Compound  Case  Method  Remark  A_iso(¹⁷⁷Hf) [MHz]  Dipolar ¹⁷⁷Hf hyperfine coupling constant T (A∥ = a_iso + 2T) [MHz]
baddeleyite-type HfO2  pair made of Ti on the Hf site and Sc on the Hf site, charge 0, spin 1/2, about C1 symmetry, nucleus: Hf with 7 O at 2.05 to 2.23 Å, 2.23 Å from the atom with the most spin  r²SCAN on HSE06 geometries  a lower, rearranged state exists; the isotropic part lacks core polarization  -15.4  -0.51